Calculated properties

formula & symmetry & case & functional & remark & net moment [μB/atom] \\
\hline
FePd & R$\bar{3}$m, #166 & (10$\bar{1}$0) surface plane, 5.5 Å film & PBE & - & 1.66 \\
inverse Heusler Mn2RuSi & F-43m & - & rev-vdW-DF2 & doubtful & 0.50 \\
Co$_{2}$PtNi & Cmmm, #65 & - & PBEsol & - & 1.11 \\
NiCuO$_{4}$ & Imma, #74 & (110) surface plane, 6.0 Å film & PBE & - & 0.16 \\
L12-ordered PtFe$_{3}$ & - & (111) surface plane, 6.5 Å film & LDA & - & 2.19 \\
VSn$_{2}$S$_{2}$Se$_{4}$ & C2/m, #12 & isolated sheet, 1 layer & MS2 & - & 0.12 \\
NiFe & R$\bar{3}$m, #166 & (10$\bar{1}$0) surface plane, 4.4 Å film & LDA & - & 1.77 \\
MgMn$_{6}$Sn$_{3}$Ge$_{3}$ & P$\bar{6}$m2, #187 & - & r2SCAN & - & 1.23 \\
1T-CrTe2 & P-3m1 & sheet, 3 layers & LDA & - & 0.79 \\
MnNiSeTe & P3m1, #156 & (11$\bar{2}$0) surface plane, 7.8 Å film & PBE & doubtful & 0.78 \\
Fe$_{2}$CuNi & P4/mmm, #123 & - & vdW-DF-cx & - & 1.49 \\
TaNi2 & - & (110) film, about 11 Å thick, with Fe for the outermost Ni & LDA & - & 0.43 \\
RhCu & P$\bar{6}$m2, #187 & (11$\bar{2}$0) surface plane, 4.0 Å film & PBEsol & doubtful & 0.00 \\
2H-BaCoO3 & P63/mmc & - & LDA+U & - & 0.20 \\
WV$_{2}$MoO$_{10}$ & P$\bar{4}$, #81 & - & PBEsol & - & 0.09 \\
CoZn & P6$_{3}$/mmc, #194 & (10$\bar{1}$0) surface plane, 9.0 Å film & WC & - & 0.67 \\